Formula	Symmetry	Case	Theory	Remark	ΔH_f [eV per atom]	lab value
ZrSnSe2S2	-	sheet	LDA	-	-0.83	-
TaW	No. 35	-	PBEsol	-	-0.05	-
Ni2GeSi	Pmc21	-	PBE	doubtful: it includes the strain energy of another functional's geometry	-0.34	-
CuNiS2	No. 156	-	PBEsol	-	-0.28	-
SnHgSeTe	No. 160	2D slab, 1L nanosheet	PBEsol+D3	doubtful: it includes the strain energy of another functional's geometry	0.03	-
Au4PbSiP4	Amm2	-	PBE	doubtful: it includes the strain energy of another functional's geometry	-0.03	-
Hf2ZrS4TeSe	No. 8	-	PET-OMAD-S+D3(BJ) (machine-learned potential)	-	-1.49	-
Ga3Al5Sb7As	No. 1	-	r2SCAN	-	-0.27	-
LuInGaAlO6	No. 8	-	SevenNet-0 (machine-learned potential)	-	-2.45	-
ThCu2	P6/mmm	-	SCAN	-	-0.22	-
Zr3SeS5	-	2D slab	PBE	doubtful: it includes the strain energy of another functional's geometry	-1.51	-
lead(II) metasilicate	No. 221	-	PBE+D3	-	-1.96	PbSiO3 (phase not stated): formation enthalpy = -1145.7 kJ/mol (298 K)
Pt2CoNi5	No. 71	-	PBEsol	-	-0.02	-
MoSeTe	P21/m	sheet, 1 layer	PBE+D3(BJ)	-	-0.33	-
tantalum(III) nitride	No. 189	-	PBEsol	-	-1.37	TaN (phase not stated): formation enthalpy = -58.2 kcal/mol (298 K)
KAu4SnGe	No. 46	-	r2SCAN	doubtful: it includes the strain energy of another functional's geometry	-0.15	-